r²SCAN+rVV10 gives one H₂O molecule on suspended single-layer hexagonal BN containing a triangular four-atom vacancy, one N and its three neighbours removed, with 6 edge atoms each passivated by a single H (at the saddle point for passage through the sheet) an out-of-plane distance of the mass center from the middle plane of the sheet of 0.02 Å, a lateral offset d_∥ of the centre of mass relative to the defect centre of 0.20 Å, an acute angle between the line from the molecule's O to the mean of its H and the sheet's normal of 78 degrees, a net charge of the molecule from Bader analysis of -0.04 e, a shortest distance from the molecule's H to the sheet's H of 1.78 Å and a closest H(molecule)···N(sheet) contact of 1.83 Å.
r²SCAN+rVV10 predicts that N₂ (one molecule) on pristine free-standing single-layer InSe (in-pore energy minimum) has an out-of-plane distance of the mass center from the middle plane of the sheet of 0.00 Å, a molecular-axis tilt from the membrane normal of 90 deg, a net charge of the molecule from Bader analysis of -0.43 e, a closest N(molecule)···In(sheet) contact of 2.65 Å, an intramolecular N-N bond length of 1.118 Å and a guest-induced pore widening (mean lateral shift of the nearest atoms away from the guest) of 0.25 Å.